Simulation summary

Compound & System & Functional & Remark & Result \\
\hline
H in place of one Al atom 2.2 Å below the Al/Ir-terminated IrAl(110) surface & H sits at the side of the vacancy, whose formation is included & RPBE on rescaled rev-vdW-DF2 geometries & the same calculation in rev-vdW-DF2 missed its lab check on pure metals & substitution energy (H taken from gaseous ½ H2, Al returned to solid Al) 2.87 eV; segregation energy (from the like site 4.4 Å deep, negative if this site is favored) 0.08 eV \\
Mo(111) with one Mo atom 0.7 Å below the surface replaced by Ge & - & BEEF-vdW on rescaled rev-vdW-DF2 geometries & the same calculation in rev-vdW-DF2 missed its lab check on pure metals & substitution energy (Ge taken from solid Ge, Mo returned to solid Mo) -0.91 eV; segregation energy (from the like site 5.2 Å deep, negative if this site is favored) -1.35 eV \\
O substituting for one Ni atom at a depth of 4.2 Å in Al/Ni-terminated NiAl(110) & structural relaxation displaces oxygen from the site & BEEF-vdW on rescaled rev-vdW-DF2 geometries & the same calculation in rev-vdW-DF2 missed its lab check on pure metals & substitution energy (O taken from gaseous H2O minus H2, Ni returned to ferromagnetic solid Ni) 1.48 eV \\
Ru(101̄0) with one top-layer Ru atom replaced by Ni & - & BEEF-vdW on rescaled rev-vdW-DF2 geometries & the same calculation in rev-vdW-DF2 missed its lab check on pure metals & substitution energy (Ni taken from ferromagnetic solid Ni, Ru returned to solid Ru) -0.33 eV; segregation energy (from the like site 4.6 Å deep, negative if this site is favored) -0.64 eV \\